Calculated properties

* Pt(111) (clean surface), reaction HfCl4 → HfCl3* + Cl* at a full inhibitor layer of acetic acid (bound by AcOH → C2H3O2* + ½ H2; 7.2 per nm²), A = 1.67 nm², P = 10 Pa: transition-state theory on optB88-vdW//r²SCAN+rVV10 (remark: not checked against measurements; a higher saddle may lie on the way; from a constrained structure, not a true saddle; includes a rearrangement of the surface; the inhibitors move aside, over an unknown barrier; the top may be a constrained point on the way into the layer; with estimated vibrations) log10 of the net rate per site in s⁻¹, ignoring competing reactions (150 °C) -3.0, log10 of the net rate per site in s⁻¹, ignoring competing reactions (250 °C) -2.5, log10 of the net rate per site in s⁻¹, ignoring competing reactions (350 °C) -2.2
* N_O in a-In₂O₃, O site, first coordination shell in the undefected structure: 3 In at 2.02, 2.10, 2.16 Å: HSE06 (relaxed in HSE06) (remark: a learned potential made the glass; not checked against measurements, and a related check on crystals missed; one site in one model) transition level below conduction band (+1/0) 0.49 eV, transition level below conduction band (0/-1) -0.08 eV, transition level above valence band (+1/-1) 2.01 eV, transition level above valence band (+1/0) 1.73 eV, transition level above valence band (0/-1) 2.30 eV